First-principles data

Q: What does r2SCAN give for GaInBa2 (P4/mmm)?
A: The number of electrons in occupied 4s states per Ga atom is 1.7, the Ga 4s-band center vs. EF (occupied states) is -5.57 eV, the number of electrons in occupied 4p states per Ga atom is 2.6 and the Ga 4p-band center vs. EF (occupied states) is -1.10 eV.

Task: estimate the r²SCAN+rVV10 result for C16H15NO2S (P-1).
Answer: number of electrons in occupied 2p states per C atom 2.8, occupied C 2p band center relative to the valence band maximum -4.56 eV, number of electrons in occupied 1s states per H atom 0.7, occupied H 1s band center relative to the valence band maximum -4.86 eV, number of electrons in occupied 2p states per O atom 4.5 and occupied O 2p band center relative to the valence band maximum -3.65 eV

Task: estimate the r2SCAN result for Sn2In3RhSc3 (P-62m).
Answer: number of electrons in occupied 5p states per In atom 2.3, In 5p-band center vs. EF (occupied states) -3.70 eV, number of electrons in occupied 5s states per Sn atom 1.3, Sn 5s-band center vs. EF (occupied states) -8.28 eV, number of electrons in occupied 5p states per Sn atom 3.2 and Sn 5p-band center vs. EF (occupied states) -3.16 eV

Task: estimate the r²SCAN+rVV10 result for InNdCs2Cl6 (P21/c).
Answer: number of electrons in occupied 5p states per Cs atom 6.0, occupied Cs 5p band center relative to the valence band maximum -7.51 eV, number of electrons in occupied 5d states per Nd atom 1.6, number of electrons in occupied 5s states per In atom 1.9, occupied In 5s band center relative to the valence band maximum -1.93 eV and number of electrons in occupied 5p states per In atom 0.8

Q: What does r2SCAN give for Cu5PdLa2 (Cmcm)?
A: The number of electrons in occupied 3d states per Cu atom is 9.7 and the Cu 3d-band center vs. EF (occupied states) is -3.07 eV.

Q: What does r2SCAN give for La2NiAs2 (P63/mmc)?
A: The number of electrons in occupied 5d states per La atom is 2.0, the number of electrons in occupied 4f states per La atom is 0.2, the La 4f-band center vs. EF (occupied states) is -1.64 eV, the number of electrons in occupied 3d states per Ni atom is 8.9, the Ni 3d-band center vs. EF (occupied states) is -1.42 eV and the number of electrons in occupied 4s states per As atom is 1.5.

Q: What does r2SCAN give for Cr2CAs (P63/mmc)?
A: The number of electrons in occupied 3d states per Cr atom is 5.0, the Cr 3d-band center vs. EF (occupied states) is -2.54 eV, the number of electrons in occupied 2p states per C atom is 3.4, the C 2p-band center vs. EF (occupied states) is -4.13 eV, the number of electrons in occupied 4s states per As atom is 1.6 and the As 4s-band center vs. EF (occupied states) is -11.52 eV.

Task: estimate the r2SCAN result for ScMg5Cu6 (Cmmm).
Answer: number of electrons in occupied 3d states per Sc atom 2.2, Sc 3d-band center vs. EF (occupied states) -1.99 eV, number of electrons in occupied 3d states per Cu atom 9.8 and Cu 3d-band center vs. EF (occupied states) -3.21 eV

Task: estimate the r2SCAN result for Ga2CrTa6 (P-62m).
Answer: number of electrons in occupied 4p states per Ga atom 2.5 and Ga 4p-band center vs. EF (occupied states) -3.04 eV

Q: What does r2SCAN give for GaPd6Se2 (I4mm)?
A: The number of electrons in occupied 4p states per Se atom is 4.3 and the Se 4p-band center vs. EF (occupied states) is -4.37 eV.

Q: What does r²SCAN+rVV10 give for BiLa2Sb4 (P-4m2)?
A: The number of electrons in occupied 5d states per La atom is 2.2, the number of electrons in occupied 4f states per La atom is 0.2, the La 4f-band center vs. EF (occupied states) is -1.68 eV, the number of electrons in occupied 6s states per Bi atom is 1.9, the Bi 6s-band center vs. EF (occupied states) is -11.26 eV and the number of electrons in occupied 6p states per Bi atom is 2.9.

Task: estimate the r2SCAN result for GaAg3La6 (P21/m).
Answer: number of electrons in occupied 4s states per Ga atom 1.2, Ga 4s-band center vs. EF (occupied states) -5.83 eV, number of electrons in occupied 4p states per Ga atom 2.2 and Ga 4p-band center vs. EF (occupied states) -1.27 eV